Computed values

r²SCAN+rVV10 predicts that Li adatom on suspended single-layer 1H-MoS$_2$ with a single Re_Mo substitution (remark: not checked against measurements) has an out-of-plane migration barrier through the layer from the landing site of 3.28 eV.

ωB97M-V//r²SCAN+rVV10 gives the reaction Y* + F* + CH4(g) → Y(CH3)* + HF(g) at a top Y atom (originally bonded to 8 F) on (010) YF$_3$ surface (cell area 1.66 nm²) (remark: not checked against measurements) an energy change on ligand uptake of 2.91 eV.

DFT-HSE06 gives the point defect V$_{\mathrm{Si}}$ in sinoite (N$_2$OSi$_2$) (charge +1, spin 1/2, about C1 symmetry, nucleus: Si with 1 O at 1.62 Å and 3 N at 1.71 to 1.74 Å, 3.49 Å from the atom with the most spin) (remark: the state is in doubt; the isotropic part lacks core polarization) a ²⁹Si isotropic hyperfine coupling constant of 7.16 MHz and a ²⁹Si anisotropic hyperfine parameter b (with A∥ = a + 2b) of -0.31 MHz.

HSE06 on r²SCAN geometries gives the intrinsic stacking fault on (111) in ZnTe (space group F-43m) (with 10×10²⁰ free electrons per cm³) (remark: not checked against measurements) a planar fault energy of 17.9 mJ/m².

optB88-vdW//rev-vdW-DF2 predicts that Ru(chd) adsorbed on Ru/Si-terminated CsCl-type RuSi(110) (chd: 1,3-cyclohexadiene) (remark: the same calculation in rev-vdW-DF2 missed its lab check) has a ΔE$_f$ (vs. Ru(s), CH$_4$(g), H$_2$(g)) of 5.77 eV.

DFT-r2SCAN predicts that an O atom (bonded to 2 Ga and 1 Zn; 2.97 Å from the defect) at interstitial H (charge -1; as H on metal; nearest metals Zn at 1.7 Å, Ga at 1.7 Å, Ga at 3.1 Å, In at 3.4 Å and In at 3.4 Å) in amorphous InGaZnO4 (remark: not checked against measurements; a learned potential made the glass; usually not the lowest form at this charge; includes a lasting rearrangement of the glass; without the cell's charged background, about 0.2 eV higher per unit of positive charge; with the core hole its sign may differ) has an O 1s BE shift (initial state only) vs. mean O BE of the defect-free film of -0.12 eV and an O 1s BE shift (initial state only, same atom, defective minus pristine) of -0.14 eV.

transition-state theory on optB88-vdW//r²SCAN+rVV10 predicts that bis(ethylcyclopentadienyl)ruthenium adsorbed on a full inhibitor layer of butanoic acid (bound by nPrCOOH + OH* → C4H7O2* + H2O; 3.4 per nm²), less one molecule per cell, on amorphous SiO$_2$ surface with an OH density of 4.1 nm⁻² (supercell area of 1.45 nm²) (remark: not checked against measurements; one patch of a glass that a learned potential made; the slab has a lower form; with estimated vibrations) has an Arrhenius E$_a$ for molecular desorption at 250 °C of 0.94 eV, a log10 k$_{des}$ (k$_{des}$ in s⁻¹) for desorption of the intact molecule at 150 °C of 7.0, a log10 k$_{des}$ (k$_{des}$ in s⁻¹) for desorption of the intact molecule at 250 °C of 9.2 and a log10 k$_{des}$ (k$_{des}$ in s⁻¹) for desorption of the intact molecule at 350 °C of 10.6.

r²SCAN + Boltzmann transport with a constant mean free path gives tetragonal CaP$_2$Pd$_2$ (space group I4/mmm, #139) (r2SCAN-optimized geometry) (remark: not checked against measurements) an orbital MR (B ⊥ I, Bλ = 100 T nm, three-axis average) of 0.27 %, an orbital MR (B ⊥ I, Bλ = 1000 T nm, three-axis average) of 13 %, an ordinary (orbital) longitudinal magnetoresistance averaged over three axes at a field–mean-free-path product of 100 T nm of 0.21 % and an ordinary (orbital) longitudinal magnetoresistance averaged over three axes at a field–mean-free-path product of 1000 T nm of 12 %.

r²SCAN+rVV10 gives the etch step (*Si)GeH2F → *SiF + GeH2(g) (GeH2 leaving) on Si(111) surface with each topmost Si atom bonded to one H atom (in-plane cell area of 1.15 nm²) (remark: this method missed its lab check on desorption) a reaction energy for infinitely separated products of 1.66 eV.

B2GP-PLYP-D3(BJ)//ωB97X-D3(BJ) predicts that gaseous CF3C≡CF (name: tetrafluoropropyne) has a vertical ionization potential of 12.06 eV, an IP_ad of 11.64 eV and an adiabatic EA of 0.77 eV.

DD-RSH-CAM predicts that Cu on Ga's site in CuAu-ordered GaAlAs2 (space group P-4m2) (an ordered alloy) (remark: may be too deep; less sure for a partly filled d or f shell; this method missed its lab check) has a transition level ε(-/0) measured from the VBM of 0.30 eV, a transition level ε(-/0) measured down from the CBM of 1.73 eV, a transition level ε(2-/-) measured from the VBM of 1.10 eV and a transition level ε(2-/-) measured down from the CBM of 0.93 eV.

HSE06 on r²SCAN geometries gives an O atom (bonded to 2 In and 1 Ga; 2.40 Å from the defect) at interstitial H (charge +1; as a hydroxyl; nearest metals Zn at 2.5 Å, In at 2.7 Å, In at 2.8 Å, In at 3.2 Å and In at 3.2 Å) in amorphous InGaZnO_x (In/Ga/Zn molar ratio 2/1/1) (remark: such values missed their lab check; a learned potential made the glass) a ¹⁷O C_Q of 4.15 MHz.

DFT-HSE06 gives oxygen vacancy near the a-SiO$_2$/a-InGaZnO$_4$ interface (model 2) (0.5 Å from interface 2 in a-InGaZnO$_4$, coordinated by 2 In and 1 Si) (remark: one site in one model) a net magnetic moment (spin only) in charge state 0 of 0.00 μB and a shortest distance between neighboring atoms across the vacancy, Si-In, charge state 0 of 2.67 Å.

rev-vdW-DF2 on r²SCAN+rVV10 geometries predicts that one Kr atom in amorphous carbon-doped silicon oxide (SiCOH) with a methyl/Si molar ratio of one third (represented by Si$_{30}$C$_{10}$O$_{55}$H$_{30}$) (remark: not checked against measurements; the glass is a bond-switching model) has a solution energy E$_{sol}$ at the lowest-energy site (gas-phase reference, negative = bound, median over 5 simulation cells) of -0.24 eV.

DFT-r2SCAN predicts that 4H-SiC:B (P63mc, 1.56% of Si sites, [B] = 7.6×10²⁰ cm⁻³) (periodic supercell, dopant charge state q = 0, h site next to 4 C, undoped r2SCAN cell parameters, site point group 3m, SOC not included) (remark: not checked against measurements; another form is close in energy, and other methods may prefer it) has a free holes per dopant of 1.

DFT-HSE06 predicts that the point defect Zr$_{\mathrm{B}}$ in cubic BN (space group F$\bar{4}$3m, #216) (remark: not converged with the cell's size; less sure for a partly filled d or f shell; the host's gap may be too narrow; this method missed its lab check) has a transition level ε(0/+) measured from the VBM of 4.69 eV and a transition level ε(0/+) measured down from the CBM of 1.10 eV.